Computed values

We ran transition-state theory on rev-vdW-DF2//r2SCAN+rVV10 on the reaction [C6H4FN]H* + Ru(EtCp)2 → [C6H4FN]Ru(EtCp)* + EtCpH (Ru(EtCp)2 = bis(ethylcyclopentadienyl)ruthenium) at a full inhibitor layer of FC6H4NH2 (bound by FC6H4NH2 → C6H5NF* + ½ H2; 2.5 per nm²) on clean Ru(0001) (1.57 nm² cell, gas at 10 Pa) (remark: not checked against measurements; with estimated vibrations) and found that its log10 of the net rate per site in s⁻¹ at 150 °C, for this reaction in the absence of competing ones is -22.1, its log10 of the net rate per site in s⁻¹ at 250 °C, for this reaction in the absence of competing ones is -18.2 and its log10 of the net rate per site in s⁻¹ at 350 °C, for this reaction in the absence of competing ones is -15.5. We ran transition-state theory on r2SCAN+rVV10 on the reaction [C2H5S]* + MoCl5 → Cl* + [C2H5S]MoCl4* at a full inhibitor layer of diethyl disulfide (bound by Et2S2 → 2 C2H5S*; 2.8 per nm²), less one molecule per cell, on clean TiN(100) (1.78 nm² cell, gas at 10 Pa) (remark: not checked against measurements; from a constrained structure, not a true saddle; in the adsorbed product the ligand only bridges to the surface; the adsorbed precursor is ionized, so this holds only at about one per cell; with estimated vibrations) and found that its log10 of the net rate per site in s⁻¹ at 250 °C, for this reaction in the absence of competing ones is 4.1, its log10 of the net rate per site in s⁻¹ at 400 °C, for this reaction in the absence of competing ones is 4.1 and its log10 of the net rate per site in s⁻¹ at 550 °C, for this reaction in the absence of competing ones is 4.0. We ran transition-state theory on rev-vdW-DF2//r2SCAN+rVV10 on the reaction O-[C3H9Si]* + Cu(hfac)2 → O-Cu(hfac)* + [C3H9Si]hfac (Cu(hfac)2 = bis(hexafluoroacetylacetonato)copper) at a full inhibitor layer of (dimethylamino)trimethylsilane (bound by SiMe3(NMe2) + H* → SiC3H9* + C2H7N; 0.7 per nm²) on model SiOCH: methylated a-SiO2, 2.8 Si-CH3 nm⁻², 1.4 OH nm⁻² (1.45 nm² cell, gas at 10 Pa) (remark: not checked against measurements; an unconfirmed saddle; crowded by its periodic images; one patch of a glass that a learned potential made; the slab may have a lower form; with estimated vibrations) and found that its log10 of the net rate per site in s⁻¹ at 150 °C, for this reaction in the absence of competing ones is -17.8, its log10 of the net rate per site in s⁻¹ at 250 °C, for this reaction in the absence of competing ones is -14.9 and its log10 of the net rate per site in s⁻¹ at 350 °C, for this reaction in the absence of competing ones is -12.8. We ran transition-state theory on rev-vdW-DF2//r2SCAN+rVV10 on the reaction CoCp2 → Co(C5H5)* + C5H5* (CoCp2 = bis(cyclopentadienyl)cobalt) on a-HfO2 (6.7 OH/nm²) (1.19 nm² cell, gas at 10 Pa) (remark: this method missed its lab check on sticking probabilities; a lower path may exist; a spin crossing wasn't calculated; a structure isn't fully relaxed; its electronic state is in doubt; one patch of a glass that a learned potential made; the path was followed in a higher electronic state; the product can fall back, so it assumes a further step that takes 1 s; the saddle covers only part of the step; with estimated vibrations) and found that its log10 of the net rate per site in s⁻¹ at 150 °C, for this reaction in the absence of competing ones is -27.0, its log10 of the net rate per site in s⁻¹ at 250 °C, for this reaction in the absence of competing ones is -24.4, its log10 of the net rate per site in s⁻¹ at 350 °C, for this reaction in the absence of competing ones is -22.6 and its log10 of the net rate per site in s⁻¹ at 450 °C, for this reaction in the absence of competing ones is -21.3. When the reaction [C5H4N]* + Ru(PhEt)(Et-chd) → [C5H4N]Ru(PhEt)* + Et-chd (Ru(PhEt)(Et-chd) = (1-ethyl-1,4-cyclohexadiene)(ethylbenzene)ruthenium) at a full inhibitor layer of pyridine (bound by pyridine → C5H4N* + ½ H2; 4.7 per nm²), less one molecule per cell, on clean Cu(111) (1.48 nm² cell, gas at 10 Pa) is calculated with transition-state theory on rev-vdW-DF2//r2SCAN+rVV10 (remark: not checked against measurements; from a constrained structure, not a true saddle; with estimated vibrations), the log10 of the net rate per site in s⁻¹ at 150 °C, for this reaction in the absence of competing ones is -24.3, the log10 of the net rate per site in s⁻¹ at 250 °C, for this reaction in the absence of competing ones is -19.6 and the log10 of the net rate per site in s⁻¹ at 350 °C, for this reaction in the absence of competing ones is -16.3. We ran transition-state theory on rev-vdW-DF2//r2SCAN+rVV10 on the reaction WCl5 → WCl4* + Cl* at a full inhibitor layer of butanethiol (bound by BuSH → C4H9S* + ½ H2; 6.1 per nm²) on bare W(110) (1.48 nm² cell, gas at 10 Pa) (remark: not checked against measurements; from a constrained structure, not a true saddle; the adsorbed precursor is ionized, so this holds only at about one per cell; the inhibitors move aside, over an unknown barrier; the product can fall back, so it assumes a further step that takes 1 s; the top may be a constrained point on the way into the layer; with estimated vibrations) and found that its log10 of the net rate per site in s⁻¹ at 250 °C, for this reaction in the absence of competing ones is -27.1, its log10 of the net rate per site in s⁻¹ at 400 °C, for this reaction in the absence of competing ones is -21.2 and its log10 of the net rate per site in s⁻¹ at 550 °C, for this reaction in the absence of competing ones is -19.1.